crystal  symmetry  system  theory  remark  magnetic moment [μ_B/atom]
Pt3PdFe4  #99  -  HSE06  -  1.82
Ba2FeTaO6  #123  +1.6% isotropic strain within the (001) plane  BLYP  not the ground state  0.44